Computed values

With LC-ωPBE-D3(BJ)/SMD//B3LYP-D4, we obtain for the aqueous cleavage of the Si-N bond of Si(NH2)3-NHSi(NH2)3 (a cluster model of silicon nitride) by HF2⁻ (3 further explicit waters, etchant at 1 mol/L, associative path) (remark: this method missed its lab check; probably overstates the barrier, as another protonated group would leave first; ωB97M-V's Si-N barriers are far below those from measured etch rates) a free energy of activation ΔG<sub>act</sub> (25 °C, max. rise from reactants or any prior minimum) of 52.9 kJ mol⁻¹ and a log10 of the pseudo-first-order Eyring rate constant per bond in s⁻¹ at 25 °C and 1 mol/L etchant of 3.5.